GeTa2O6 (space group Cc, #9), As(Ge) by r2SCAN with HSE06 band edges => unpaired-electron count n_unp at a net charge of +1 0.00, unpaired-electron count n_unp at a net charge of 0 1, unpaired-electron count n_unp at a net charge of -1 0.00
sapphire (Al2O3), Mo(i) by r2SCAN with HSE06 band edges => unpaired-electron count n_unp at a net charge of -2 0.00
NASICON-type RbSn2P3O12, Al(Sn), on the 6c site with fractional coordinates (0, 0, 0.15) by r2SCAN with HSE06 band edges (remark: further charges may be stable) => unpaired-electron count n_unp at a net charge of 0 1, unpaired-electron count n_unp at a net charge of -1 0.00
BaSiO3 (space group R-3m, #166), P(Si), 3b site (0, 0, 0.5) by r2SCAN with HSE06 band edges => unpaired-electron count n_unp at a net charge of +1 0.00, unpaired-electron count n_unp at a net charge of 0 1, unpaired-electron count n_unp at a net charge of -1 0.00
BeLiN (space group P2_1/c, #14), Cu(Be) by r2SCAN with HSE06 band edges => unpaired-electron count n_unp at a net charge of 0 1, unpaired-electron count n_unp at a net charge of -1 0.00
Cu2Sr4O7 (space group P2_1/c, #14), F(O), at (0.31, 0.73, 0.19) on a 4e lattice site by r2SCAN with HSE06 band edges (remark: further charges may be stable) => unpaired-electron count n_unp at a net charge of +1 0.00, unpaired-electron count n_unp at a net charge of 0 1
Ga2SrGe2O8 (space group P2_1/c, #14), Sb(Ge), at (0.44, 0.7, 0.06) on a 4e lattice site by r2SCAN with HSE06 band edges => unpaired-electron count n_unp at a net charge of +1 0.00, unpaired-electron count n_unp at a net charge of 0 1, unpaired-electron count n_unp at a net charge of -1 0.00
Cu2O3 (space group Fdd2, #43), V(O), 16b site (0.02, 0.33, 0.12) by r2SCAN with HSE06 band edges (remark: further charges may be stable) => unpaired-electron count n_unp at a net charge of +2 0.00, unpaired-electron count n_unp at a net charge of +1 1, unpaired-electron count n_unp at a net charge of 0 0.00